DFT results

Crystal, System, Functional, Remark, Harm. freq. [1/cm], ν_anh (Morse estimate) [1/cm], Harmonic frequency with H replaced by D [1/cm]
amorphous SiO2 with 4.1 OH per nm², "band of the symmetric C-H stretch of CH3 bonded to Si (one mode per cell) at the reacting site after the step O-H* + SiMe2(NMe2)2 → O-SiMe(NMe2)2* + CH4, 1.5 nm² cell", r2SCAN+rVV10, "such values missed their lab check in r2SCAN+rVV10; one small patch, and a learned potential made the glass; the product may have lower forms", 3020, 2893, 2171